Computed values

We ran r²SCAN on a Ga atom (bonded to 5 O at 1.82 to 2.23 Å) in non-crystalline Ga2O3 (defect-free, melt-quenched sample 3) (remark: such values missed their lab check; a learned potential made the glass) and found that its C_Q(⁷¹Ga) is -20.3 MHz and its ηQ is 0.49.
We ran r²SCAN with semicore states on a Ga atom (bonded to 4 O at 1.78 to 1.92 Å) in underdense amorphous InGaZnO4 of density 4.75 g/cm³ (defect-free, melt-quenched sample 5) (remark: such values missed their lab check; a learned potential made the glass) and found that its C_Q(⁷¹Ga) is -23.0 MHz.
When a Ga atom (bonded to 4 O; 2.87 Å from the defect) at interstitial H (charge +1; as a hydroxyl; nearest metals Zn at 2.4 Å, In at 2.5 Å, In at 2.8 Å, Ga at 2.9 Å and Zn at 2.9 Å) in amorphous indium gallium zinc oxide with an atomic ratio of In:Ga:Zn = 1:3:2 is calculated with r²SCAN (remark: such values missed their lab check; a learned potential made the glass), the C_Q(⁷¹Ga) is 32.9 MHz and the ηQ is 0.50.
We ran r²SCAN on a Ga atom (neighbours O at 1.83, 1.84, 1.84 and 1.91 Å; nearest metal Zn at 3.03 Å; 2.52 Å from the defect) at interstitial H (charge +1; as a hydroxyl; nearest metals Zn at 2.2 Å, Ga at 2.5 Å, Ga at 2.8 Å, Zn at 2.8 Å and In at 3.0 Å) in amorphous indium gallium zinc oxide with an atomic ratio of In:Ga:Zn = 3:1:2 (remark: such values missed their lab check; a learned potential made the glass) and found that its C_Q(⁷¹Ga) is -14.8 MHz and its ηQ is 0.78.
When a Ga atom (bonded to 4 O; 3.16 Å from the defect) at an O vacancy holding one H (charge -1; as H on metal; the missing O was bonded to 1 In, 1 Ga and 1 Zn; nearest metals In at 2.0 Å, Zn at 2.1 Å, Ga at 2.6 Å, Ga at 3.2 Å and Zn at 3.5 Å) in amorphous indium gallium zinc oxide with an atomic ratio of In:Ga:Zn = 1:2:1 is calculated with HSE06 on r²SCAN geometries (remark: such values missed their lab check; a learned potential made the glass; metals trap two of the electrons, and in HSE06 such forms are almost never as stable as charge +1; includes a lasting rearrangement of the glass; the sign means little, as η is near 1), the C_Q(⁷¹Ga) is -23.0 MHz.
When a Ga atom (bonded to 4 O at 1.77 to 1.87 Å) in amorphous GaZnO_x (Ga/Zn = 5/1) (defect-free, melt-quenched sample 1) is calculated with LAK on r²SCAN geometries (remark: such values missed their lab check; a learned potential made the glass), the C_Q(⁷¹Ga) is -18.2 MHz.
When a Ga atom (bonded to 4 O; 2.54 Å from the defect) at an O vacancy (charge +2; the missing O was bonded to 1 In and 2 Ga; nearest metals Ga at 2.1 Å, Ga at 2.3 Å, Ga at 2.5 Å, In at 2.9 Å and Ga at 2.9 Å) in amorphous indium gallium zinc oxide with an atomic ratio of In:Ga:Zn = 1:4:1 is calculated with r²SCAN (remark: such values missed their lab check; a learned potential made the glass; the sign means little, as η is near 1), the C_Q(⁷¹Ga) is -7.1 MHz and the ηQ is 0.96.
We ran HSE06 on r²SCAN geometries on a Ga atom (bonded to 4 O; 3.75 Å from the defect) at an O vacancy holding two H (charge 0; as two H on metals; the missing O was bonded to 2 In and 2 Zn; nearest metals Zn at 2.0 Å, In at 2.1 Å, In at 2.2 Å, Zn at 2.5 Å and Zn at 3.4 Å) in amorphous In-Ga-Zn oxide (In:Ga:Zn = 2:1:1) (remark: such values missed their lab check; a learned potential made the glass) and found that its C_Q(⁷¹Ga) is -20.2 MHz.
When a Ga atom (with a share of the trapped electrons; neighbours O at 1.88, 1.89 and 1.92 Å; nearest metal Ga at 2.41 Å; 4.38 Å from the defect) at interstitial H (charge -1; as a hydroxyl; nearest metals Ga at 2.5 Å, Ga at 2.5 Å, Zn at 2.9 Å, Ga at 3.0 Å and Ga at 3.2 Å) in amorphous GaZnO_x (Ga/Zn = 2/1) is calculated with HSE06 on r²SCAN geometries (remark: such values missed their lab check; a learned potential made the glass; metals trap two of the electrons, and in HSE06 such forms are almost never as stable as charge +1; includes a lasting rearrangement of the glass), the C_Q(⁷¹Ga) is -22.2 MHz and the ηQ is 0.28.